Computed values

Within r²SCAN, Ti₂CuZn₃ (space group R-3m) is found to have an E_form of -0.26 eV per atom.
Within PBEsol, Hf₂Sn (space group I4/mcm) (remark: doubtful: two programs disagree under PBEsol) is found to have an extinction coefficient at 589 nm of 2.369.
Within r2SCANh, AgAlGaS3Br (space group Cm) (1 + 1 superlattice) is found to have a calculated bandgap energy of 2.69 eV.
CaCo₂SiGe (space group I4mm) was studied in HSE06 (remark: doubtful: it includes the strain energy of another functional's geometry), where its E_form equals -0.34 eV per atom.
AgCuAl2Se2Te2 (space group C2) was studied in HSE06, where its average distance between Al and its 4 nearest neighbours equals 2.516 Å.
Within HSE06, Ca₂ZrPbO₆ (space group C2/m) is found to have an average distance between Ca and its 12 nearest neighbours of 2.906 Å.
rock-salt CaO (space group Fm-3m) was studied in HSE06, where its calculated bandgap energy equals 5.33 eV. Measurements on it find a band gap of 7.0 eV.
Hf₂TeSe (space group Pmc2₁) was studied in r²SCAN, where its calculated bandgap energy equals 0.00 eV.
Within r²SCAN, tantalum nitride (TaN) (space group P6₃/mmc) is found to have a mean density of states in a window of roughly ±0.4 eV centred on E_F of 0.161 states/eV per atom.
Within SevenNet-l3i5 (machine-learned potential), Fe₂Pt₂NiAuCu₂ (space group P-4m2) (superlattice, 1/1 stacking) is found to have an average volume per atom of 13.7 Å³/atom.
TiZrTa₂Ge₂ (space group I4mm) was studied in r²SCAN, where its crystal density equals 9.987 g/cm³, its nearest-neighbor distance averaged over all atoms equals 2.723 Å, its a-axis lattice constant equals 3.838 Å, its c-axis lattice parameter equals 14.59 Å and its average distance between Ti and its 5 nearest neighbours equals 2.761 Å.
TiCo (space group Pm-3m) was studied in MS-PBEl, where its mean density of states in a window of roughly ±0.4 eV centred on E_F equals 0.638 states/eV per atom, its spin polarization near E_F equals 57.91 % and its maximum local spin moment equals 1.295 μ_B.